DFT results

Sc₅AlN₆ in C2/m, no. 12 by GGA-PBEsol -> ⟨d⟩ from the Al site to its 6 NNs 2.146 angstrom
Ta₂AlCN₂ in Pm, no. 6 by r2SCAN meta-GGA -> ⟨d⟩ from the Al site to its 6 NNs 2.151 angstrom